Simulation summary

amorphous Al$_{0.53}$B$_{0.47}$O$_{1.5}$ was studied in r2SCAN with HSE06's shift (remark: a learned potential made the glass), where its theoretical Tauc gap energy E$_{T}$ equals 6.71 eV and its index of refraction at 633 nm equals 1.589.
Within r2SCAN with HSE06's shift, amorphous Al$_{0.4}$Hf$_{0.3}$Ta$_{0.3}$O$_{1.95}$ (remark: a learned potential made the glass) is found to have a theoretical Tauc gap energy E$_{T}$ of 5.03 eV and an index of refraction at 633 nm of 1.967.
amorphous La62Si38 oxynitride with 46% N was studied in r2SCAN with HSE06's shift (remark: a learned potential made the glass), where its theoretical Tauc gap energy E$_{T}$ equals 3.46 eV and its index of refraction at 633 nm equals 2.183.
Within r2SCAN with HSE06's shift, amorphous Si$_{0.63}$B$_{0.29}$Al$_{0.08}$O$_{x}$N$_{y}$ (N/(N+O) = 0.63) (remark: a learned potential made the glass) is found to have a theoretical Tauc gap energy E$_{T}$ of 4.71 eV and an index of refraction at 633 nm of 1.831.
amorphous Zr$_{0.79}$Ba$_{0.21}$O$_{1.79}$ was studied in r2SCAN with HSE06's shift (remark: a learned potential made the glass), where its theoretical Tauc gap energy E$_{T}$ equals 5.17 eV and its index of refraction at 633 nm equals 2.068.
Within r2SCAN with HSE06's shift, amorphous Ta$_{0.63}$Ti$_{0.37}$O$_{2.315}$ (remark: a learned potential made the glass) is found to have a theoretical Tauc gap energy E$_{T}$ of 4.22 eV and an index of refraction at 633 nm of 2.214.
amorphous Sn$_{0.68}$Hf$_{0.23}$Zn$_{0.09}$O$_{1.91}$ was studied in r2SCAN with HSE06's shift (remark: a learned potential made the glass), where its theoretical Tauc gap energy E$_{T}$ equals 2.86 eV and its index of refraction at 633 nm equals 2.065.
Within r2SCAN with HSE06's shift, amorphous Sb24Ge11Te40S25 (remark: a learned potential made the glass; this method failed a lab check: Tauc gap, between like materials) is found to have a theoretical Tauc gap energy E$_{T}$ of 0.959 eV.
amorphous Hf$_{0.7}$Si$_{0.24}$Sr$_{0.06}$O$_{1.94}$ was studied in r2SCAN with HSE06's shift (remark: a learned potential made the glass), where its theoretical Tauc gap energy E$_{T}$ equals 5.74 eV and its index of refraction at 633 nm equals 1.928.
amorphous Ge22As13Te65 was studied in r2SCAN with HSE06's shift (remark: a learned potential made the glass; this method failed a lab check: Tauc gap, between like materials), where its theoretical Tauc gap energy E$_{T}$ equals 0.637 eV.
Within r2SCAN with HSE06's shift, amorphous Si57Al30Ca13 oxide (remark: a learned potential made the glass) is found to have a theoretical Tauc gap energy E$_{T}$ of 6.68 eV and an index of refraction at 633 nm of 1.561.
amorphous Ge$_{42}$Sb$_{14}$Te$_{44}$ was studied in r2SCAN with HSE06's shift (remark: a learned potential made the glass; this method failed a lab check: Tauc gap, between like materials), where its theoretical Tauc gap energy E$_{T}$ equals 0.462 eV.
amorphous Zr$_{0.31}$Hf$_{0.28}$Al$_{0.25}$Mg$_{0.16}$O$_{x}$N$_{y}$ (N/(N+O) = 0.28) was studied in r2SCAN with HSE06's shift (remark: a learned potential made the glass), where its theoretical Tauc gap energy E$_{T}$ equals 3.65 eV and its index of refraction at 633 nm equals 2.200.
amorphous Si$_{0.64}$Zn$_{0.24}$P$_{0.12}$O$_{1.82}$ was studied in r2SCAN with HSE06's shift (remark: a learned potential made the glass), where its theoretical Tauc gap energy E$_{T}$ equals 5.22 eV and its index of refraction at 633 nm equals 1.537.
amorphous Zr$_{0.46}$Si$_{0.34}$Hf$_{0.2}$O$_{2}$ was studied in r2SCAN with HSE06's shift (remark: a learned potential made the glass), where its theoretical Tauc gap energy E$_{T}$ equals 5.45 eV and its index of refraction at 633 nm equals 1.932.
amorphous Te$_{0.5}$As$_{0.4}$Ge$_{0.1}$ was studied in r2SCAN with HSE06's shift (remark: a learned potential made the glass; this method failed a lab check: Tauc gap, between like materials), where its theoretical Tauc gap energy E$_{T}$ equals 0.733 eV.
Within r2SCAN with HSE06's shift, amorphous Si$_{0.8}$Sr$_{0.12}$Ca$_{0.08}$O$_{1.8}$ (remark: a learned potential made the glass) is found to have a theoretical Tauc gap energy E$_{T}$ of 6.64 eV and an index of refraction at 633 nm of 1.543.
amorphous Al$_{0.78}$Sr$_{0.22}$O$_{1.39}$ was studied in r2SCAN with HSE06's shift (remark: a learned potential made the glass), where its theoretical Tauc gap energy E$_{T}$ equals 5.32 eV and its index of refraction at 633 nm equals 1.678.
Within r2SCAN with HSE06's shift, amorphous Si$_{0.5}$La$_{0.34}$Ti$_{0.16}$O$_{1.83}$ (remark: a learned potential made the glass) is found to have a theoretical Tauc gap energy E$_{T}$ of 4.52 eV and an index of refraction at 633 nm of 1.820.
Within r2SCAN with HSE06's shift, amorphous Al$_{0.4}$Mg$_{0.33}$Hf$_{0.27}$O$_{1.47}$ (remark: a learned potential made the glass) is found to have a theoretical Tauc gap energy E$_{T}$ of 5.80 eV and an index of refraction at 633 nm of 1.818.
amorphous Al$_{0.55}$Y$_{0.3}$Si$_{0.09}$Hf$_{0.06}$O$_{1.575}$ was studied in r2SCAN with HSE06's shift (remark: a learned potential made the glass), where its theoretical Tauc gap energy E$_{T}$ equals 5.97 eV and its index of refraction at 633 nm equals 1.796.
amorphous As$_{38}$Ge$_{25}$Te$_{37}$ was studied in r2SCAN with HSE06's shift (remark: a learned potential made the glass; this method failed a lab check: Tauc gap, between like materials), where its theoretical Tauc gap energy E$_{T}$ equals 0.663 eV.
Within r2SCAN with HSE06's shift, amorphous Si$_{0.61}$B$_{0.25}$Zr$_{0.14}$O$_{x}$N$_{y}$ (N/(N+O) = 0.27) (remark: a learned potential made the glass) is found to have a theoretical Tauc gap energy E$_{T}$ of 4.42 eV and an index of refraction at 633 nm of 1.716.
Within r2SCAN with HSE06's shift, amorphous Ga$_{0.19}$Hf$_{0.18}$Ti$_{0.05}$Te$_{0.58}$O$_{1.905}$ (remark: a learned potential made the glass) is found to have a theoretical Tauc gap energy E$_{T}$ of 3.85 eV and an index of refraction at 633 nm of 2.069.
amorphous Zr$_{0.84}$Al$_{0.09}$Ta$_{0.07}$O$_{1.99}$ was studied in r2SCAN with HSE06's shift (remark: a learned potential made the glass), where its theoretical Tauc gap energy E$_{T}$ equals 5.05 eV and its index of refraction at 633 nm equals 2.153.
amorphous Zr36Hf26Nb23Al15 oxide was studied in r2SCAN with HSE06's shift (remark: a learned potential made the glass), where its theoretical Tauc gap energy E$_{T}$ equals 4.51 eV and its index of refraction at 633 nm equals 2.123.
Within r2SCAN with HSE06's shift, amorphous Al$_{0.73}$Ta$_{0.22}$Sc$_{0.05}$O$_{1.72}$ (remark: a learned potential made the glass) is found to have a theoretical Tauc gap energy E$_{T}$ of 5.14 eV and an index of refraction at 633 nm of 1.808.
amorphous Ta44Si37Hf19 oxide was studied in r2SCAN with HSE06's shift (remark: a learned potential made the glass), where its theoretical Tauc gap energy E$_{T}$ equals 5.02 eV and its index of refraction at 633 nm equals 1.851.
Within r2SCAN with HSE06's shift, amorphous As$_{29}$Ge$_{19}$Se$_{41}$Si$_{11}$ (remark: a learned potential made the glass; this method failed a lab check: Tauc gap, between like materials) is found to have a theoretical Tauc gap energy E$_{T}$ of 1.23 eV.
Within r2SCAN with HSE06's shift, amorphous Zr<sub>20.5</sub>La<sub>11.5</sub>Al<sub>3.9</sub>O<sub>64.1</sub> (remark: a learned potential made the glass) is found to have a theoretical Tauc gap energy E$_{T}$ of 5.20 eV and an index of refraction at 633 nm of 2.104.
Within r2SCAN with HSE06's shift, amorphous Hf$_{0.57}$Al$_{0.43}$O$_{x}$N$_{y}$ (N/(N+O) = 0.5) (remark: a learned potential made the glass) is found to have a theoretical Tauc gap energy E$_{T}$ of 3.58 eV and an index of refraction at 633 nm of 2.256.
amorphous Si$_{0.9}$B$_{0.1}$O$_{1.95}$ was studied in r2SCAN with HSE06's shift (remark: a learned potential made the glass), where its theoretical Tauc gap energy E$_{T}$ equals 8.30 eV and its index of refraction at 633 nm equals 1.453.